Crystal & Symmetry & Theory & Crystallographic density D$_x$ [g/cm³] & Energy relative to competing phases [meV per atom] & Atomisation energy per atom [eV atom⁻¹] & Density of states at the Fermi level [per eV per atom] \\
\hline
trigonal Zr$_{19}$Te$_{36}$ & P$\bar{3}$m1, trigonal & r²SCAN & 6.07 & 21 & 4.50 & 0.35 \\